{"formula": "BaLuSnS", "sg": "Cmcm", "xc": "r2SCAN", "density [g/cm³]": 6.65, "cohesive energy [eV/atom]": 4.65, "states at Fermi level [per eV per atom]": 0.321}
{"formula": "AlNd₂O₃N", "sg": "I4mm", "xc": "r2SCAN", "density [g/cm³]": 7.27, "energy above competing phases [meV/atom]": 23, "experimental value": "density 7.23 g/cm³ (tetragonal, X-ray density from lattice parameters)"}
{"formula": "PtPdSb₂", "sg": "P-3m1", "xc": "PBEsol", "density [g/cm³]": 11.10, "states at Fermi level [per eV per atom]": 0.51}
{"formula": "Ni₃TcGe₄", "sg": "Pm", "xc": "r2SCAN", "density [g/cm³]": 8.45, "energy above competing phases [meV/atom]": 38, "cohesive energy [eV/atom]": 4.68, "states at Fermi level [per eV per atom]": 0.30}
{"formula": "Ni₂TbSi₂", "sg": "I4/mmm", "xc": "r2SCAN", "density [g/cm³]": 7.45, "states at Fermi level [per eV per atom]": 0.60}
{"formula": "Cd₂K₃F₇", "sg": "Cmc2₁", "xc": "r²SCAN+rVV10", "density [g/cm³]": 3.89, "energy above competing phases [meV/atom]": 7, "cohesive energy [eV/atom]": 3.73}
{"formula": "Ga₂BaH₂", "sg": "P-3m1", "xc": "r²SCAN+rVV10", "density [g/cm³]": 5.39, "energy above competing phases [meV/atom]": -95, "cohesive energy [eV/atom]": 3.17, "states at Fermi level [per eV per atom]": 0.04}
{"formula": "NdSeF", "sg": "P4/nmm", "xc": "r2SCAN", "density [g/cm³]": 6.88, "energy above competing phases [meV/atom]": -10}
{"formula": "ordered Cs₀.₆Li₀.₄YO₂", "sg": "R3m", "xc": "r2SCAN", "density [g/cm³]": 5.15, "energy above competing phases [meV/atom]": 46, "cohesive energy [eV/atom]": 5.67}
{"formula": "HfCs₂I₆", "sg": "P-3m1", "xc": "r²SCAN+rVV10", "density [g/cm³]": 5.18, "energy above competing phases [meV/atom]": 21, "cohesive energy [eV/atom]": 3.31}
{"formula": "Y2Be2SiO7", "sg": "P21", "xc": "r2SCAN", "density [g/cm³]": 4.36, "energy above competing phases [meV/atom]": 61, "cohesive energy [eV/atom]": 6.75, "experimental value": "Y2Be2SiO7 (P-421m): density 4280 kg/m³"}
{"formula": "α-ThCl₄", "xc": "r²SCAN+rVV10", "density [g/cm³]": 4.71, "energy above competing phases [meV/atom]": -365, "cohesive energy [eV/atom]": 4.91, "experimental value": "density 4.64 g/cm³ (tetragonal); ThCl4 (I41/amd): cohesive energy 4.75 eV per atom (heats of formation)"}
{"formula": "Lu3PtTeI2", "sg": "R3m", "xc": "optB86b-vdW", "density [g/cm³]": 8.92, "energy above competing phases [meV/atom]": 53, "states at Fermi level [per eV per atom]": 0.58}
{"formula": "ThCaTe₃", "sg": "C2/m", "xc": "r2SCAN", "density [g/cm³]": 5.57, "energy above competing phases [meV/atom]": 23, "cohesive energy [eV/atom]": 4.56}
{"formula": "MgSO4·H2O", "sg": "C2/c", "xc": "r2SCAN", "density [g/cm³]": 2.58, "energy above competing phases [meV/atom]": -27, "cohesive energy [eV/atom]": 4.41, "experimental value": "density 2.57 g/cm³ (monoclinic, 298 K)"}
{"formula": "PdBa₂CsH₅", "sg": "I4/mcm", "xc": "r2SCAN", "density [g/cm³]": 4.89, "cohesive energy [eV/atom]": 2.77}